First-principles data

HSE06 + transition-state theory with a kT/h prefactor gives a threefold-coordinated Ge with two Si and one Ge neighbours and an unpaired dangling bond, near SiO2 on relaxed Si0.75Ge0.25(001) (0.9 Å into the Si0.75Ge0.25 from interface 1, total charge 0, reaction: Ge• + H2O → Ge-OH + H) (remark: one path at one site in one model; the released atom ends up bonded, not free; an end point may not be fully relaxed; not checked against measurements) a log10 of the zero-point-corrected forward rate per second (at 125 °C) of 4.3, a log10 of the zero-point-corrected forward rate per second (at 400 °C) of 8.1, a log10 of the zero-point-corrected reverse rate per second (at 125 °C) of 5.1 and a log10 of the zero-point-corrected reverse rate per second (at 400 °C) of 8.5. RPBE + transition-state theory with a kT/h prefactor gives a Ge dangling bond (backed by two O and one Ge) near the interface of GeO2 on Ge(001) (model 2) (1.1 Å into the amorphous GeO2 from interface 1, total charge 0, reaction: Ge-H + H2O → Ge-OH + H2) (remark: one path at one site in one model; an end point may not be fully relaxed; not checked against measurements) a log10 of the zero-point-corrected forward rate per second (at 125 °C) of -5.6, a log10 of the zero-point-corrected forward rate per second (at 400 °C) of 2.2, a log10 of the zero-point-corrected reverse rate per second (at 125 °C) of -1.9 and a log10 of the zero-point-corrected reverse rate per second (at 400 °C) of 4.4. RPBE + transition-state theory with a kT/h prefactor predicts that an N dangling bond (backed by two Al and one Ga) near the interface of SiO2 on the polar faces of Al0.25Ga0.75N (0.8 Å into the Al0.25Ga0.75N from interface 2, the N face, (000-1), of Al0.25Ga0.75N against SiO2, total charge 0, reaction: N-H → bare N + H on a nearby anion) (remark: one path at one site in one model; no saddle lies above both ends; not checked against measurements) has a log10 of the zero-point-corrected forward rate per second (at 125 °C) of 0.6 and a log10 of the zero-point-corrected forward rate per second (at 400 °C) of 5.9. HSE06 + transition-state theory with a kT/h prefactor predicts that V_O near the interface of orthorhombic Hf0.5Zr0.5O2 with its (100) face on amorphous SiO2 (1.8 Å into the amorphous SiO2 from interface 1, total charge 0, reaction: Si-Si + HF → Si-F + H-Si) (remark: one path at one site in one model; an end point may not be fully relaxed; may include a change elsewhere in the stack; not checked against measurements) has a log10 of the zero-point-corrected forward rate per second (at 125 °C) of -7.4 and a log10 of the zero-point-corrected forward rate per second (at 400 °C) of 1.1. r²SCAN + transition-state theory with a kT/h prefactor gives an Si2N• center near the Si3N4/Si(001) interface (1.6 Å into the amorphous Si3N4 from interface 1, total charge +1, reaction: N-H → bare N + H in a nearby bond) (remark: one path at one site in one model; the bonds that change differ from those named; a carrier stays in the bands, so the reacting atoms have another charge; not checked against measurements) a log10 of the zero-point-corrected forward rate per second (at 125 °C) of -13.7 and a log10 of the zero-point-corrected forward rate per second (at 400 °C) of -2.6. r²SCAN+rVV10 + transition-state theory with a kT/h prefactor predicts that an undercoordinated Si atom with three C neighbours near the interface of 4H-SiC/SiO2 on the polar faces of the 4H-SiC (0.8 Å into the 4H-SiC from interface 1, the Si face, (0001), of 4H-SiC against SiO2, total charge 0, reaction: Si• + H2S → Si-SH + H) (remark: one path at one site in one model; more than one step, with one saddle converged; not checked against measurements) has a log10 of the zero-point-corrected forward rate per second (at 125 °C) of -4.4 and a log10 of the zero-point-corrected forward rate per second (at 400 °C) of 2.9. HISS + transition-state theory with a kT/h prefactor gives V_O near the a-HfO2/a-SiO2 interface, model 2 (5.3 Å into the amorphous SiO2 from interface 1, total charge 0, reaction: Si-Si + HF → Si-F + H-Si) (remark: one path at one site in one model; not checked against measurements) a log10 of the zero-point-corrected forward rate per second (at 125 °C) of -3.4, a log10 of the zero-point-corrected forward rate per second (at 400 °C) of 3.5, a log10 of the zero-point-corrected reverse rate per second (at 125 °C) of -31.5 and a log10 of the zero-point-corrected reverse rate per second (at 400 °C) of -13.1. HSE06 + transition-state theory with a kT/h prefactor predicts that a regular Sn-O bond near the interface of amorphous SiO2 on rutile SnO2(101) (0.8 Å into the rutile SnO2 from interface 1, total charge 0, reaction: Sn-O + H2 → Sn-H + H-O) (remark: one path at one site in one model; the bonds that change differ from those named; not checked against measurements) has a log10 of the zero-point-corrected forward rate per second (at 125 °C) of 5.9, a log10 of the zero-point-corrected forward rate per second (at 400 °C) of 9.0, a log10 of the zero-point-corrected reverse rate per second (at 125 °C) of -6.4 and a log10 of the zero-point-corrected reverse rate per second (at 400 °C) of 1.7.